DFT results

r2SCAN run on CsRbMoO₄ in P3̄m1 finished: ω_max(Γ) without LO-TO splitting = 920 cm^-1, position of the strongest IR band = 822 cm^-1, ratio of strongest-line to total infrared intensity (I_max/I_tot) = 53 %, band strength A of the most intense infrared absorption = 1505 km/mol per formula unit, ΣI_IR/V (all modes) = 18.50 km/mol per Å³
at 0 K, r²SCAN run on NaBaBiF₆ in P3 finished: maximum clamped Pockels coefficient r^S = 8.40 pm/V, clamped (n³r)_max = 36.1 pm/V, maximum clamped EO figure of merit n³r/εr (εr in the field direction) = 2.66 pm/V
r2SCAN run on SrIn₂P₂ in P6₃/mmc finished: maximum eigenvalue of the hole effective-mass tensor = 0.61 m_e, vertical energy spacing from the valence band edge to the next band below = 1.09 eV, minimum energy separation to the next conduction band for states near the CBM = 0.67 eV, minimum splitting between the top two valence bands near the VBM = 0.97 eV
r²SCAN+rVV10 run on KMgHg₂P in P4/nmm finished: density ρ = 6.71 g/cm^3, energy above the convex hull of competing phases = 49 meV/atom, cohesive energy (E_coh) = 2.00 eV/atom, D(EF) = 0.24 per eV per atom
r²SCAN+rVV10 run on PbSnF₄ in P2/c (remark: without LO-TO splitting) finished: highest Γ-point phonon frequency = 439 cm^-1
r²SCAN+D4, averaged at 300 K run on Ga₃GeS₃ in R3̄m finished: average hole effective mass = 0.37 m_e
the Bethe-Salpeter equation (on r²SCAN's bands, from G0W0's gap) run on K2CdGe2F12 in P-4, gap: G0W0 finished: theoretical energy of the lowest optically active exciton (with Eg from G0W0) = 8.14 eV
HSE06+D3 run on Bi₂S₂ICl in Pmm2 finished: cell volume per atom = 29.9 Å3/atom
a calculation of effective masses (r²SCAN on HSE06's structure, without spin-orbit coupling) run on SrZn2As2 in P-3m1 finished: average hole effective mass = 0.34 m_e, DOS effective mass of electrons mde = 0.50 m_e, smallest principal value of the conduction-band effective mass tensor = 0.11 m_e, heaviest principal electron mass = 12.09 m_e, energy separation to the next conduction band at the CBM = 0.57 eV, DOS effective mass md* for holes = 0.67 m_e
r²SCAN, of the electrons alone, at long wavelengths run on Bi3ScO6 in R-3 finished: n = 2.333, birefringence = 0.107
r²SCAN+rVV10 run on alpha-PbO2-type CaCl₂ finished: net magnetization = 0.00 μB per atom
the Bethe-Salpeter equation (on r²SCAN's bands) run on KNaMg₂H₃F₃ in R32 finished: Eb^BSE (lowest singlet exciton) = 1.292 eV, singlet–triplet energy gap ΔEST = 501.8 meV